Simulation summary

[SCAN] tetragonal RuFe2Co (P4/mmm): density of states within about 0.2 eV of the Fermi level = 0.652 states/eV per atom, mean Fermi velocity = 3.185 10⁵ m/s, spin polarisation near the Fermi level = 17.67 %, largest spin moment on one atom = 3.080 μB